1. Cr1 Ga4 Ti4 W1 (P4/m, #83): PET-OMat-S (machine-learned potential) ΔE_f -0.27 eV per atom
2. Co1 Ge2 Mo1 Ni1 Pd1 (P4mm, #99), 2/2 SL: AM05 (remark: doubtful: it includes the strain energy of another functional's geometry) ΔE_f -0.26 eV per atom
3. Ag1 Hf4 Hg1 N2 (P-3m1, #164), 2/2 SL: DFT-LDA cell volume per atom 15.3 Å³/atom
4. Ge1 Si1 Y1 (P6/mmm, #191), 3/3 SL: hybrid DFT (HSE06) (remark: doubtful) electronic density of states near the Fermi level (within about 0.4 eV) 0.462 states/eV per atom
5. H1 Nb1 S2, two-dimensional crystal, 2L, parallel, top-layer S over bottom-layer H: HSE03 theoretical minimum direct energy gap 2.813 eV
6. AuAlSn (P42/mmc), 1 + 1 superlattice: SevenNet-l3i5 (machine-learned potential) ΔE_f -0.19 eV per atom
7. Au1 Cu1 Ni1 Sn2 (P3m1, #156): DFT (PBEsol) cell volume per atom 17.3 Å³/atom
8. Gd2 K1 Rb1 S2 Se2 (Pm, #6), 2/2 SL: hybrid DFT (HSE06) magnetic moment 1.75 μB/atom
9. Ni1 Pt1 Ti4 (P4/nmm, #129), 2/2 SL: hybrid DFT (HSE06) electronic density of states near the Fermi level (within about 0.4 eV) 0.508 states/eV per atom
10. HfZrNi2Si4 (P4mm): hybrid DFT (HSE06) theoretical band-gap energy 0.00 eV
11. NaLiTa2O6 (R3), 2 + 2 superlattice: DFT (r2SCAN) electron band mass 0.82 m₀
12. Ir1 Ni1 P2 Ta2 (Pmn21, #31), 2/2 SL: hybrid DFT (HSE06) theoretical band-gap energy 0.00 eV
13. As1 Nb1 P1 (Cm, #8): DFT-LDA ΔE_f -0.70 eV per atom
14. ordered Mg0.5Zn0.5Se (P-421m, #113), 2/2 SL: DFT (PBEsol) electron band mass 0.16 m₀
15. NbSeSH (R3m), 1 + 1 superlattice: rVV10 cell volume per atom 16.4 Å³/atom
16. Nb6TlIn (P-4m2), 2 + 2 superlattice: DFT (PBEsol) cell volume per atom 18.3 Å³/atom